Task: estimate the DD-PBE0 on HSE06 geometries result for the S_N–Hf_Al complex in AlN (charge +1, spin 1/2, about Cs symmetry, nucleus: Al with 3 N at 1.85 to 1.86 Å and 1 S at 2.21 Å, 3.75 Å from the atom with the most spin, mean of 2 alike) (remark: the isotropic part lacks core polarization).
Answer: isotropic hyperfine parameter a for ²⁷Al 9.32 MHz and ²⁷Al anisotropic hyperfine constant b (A∥ = a + 2b) 1.13 MHz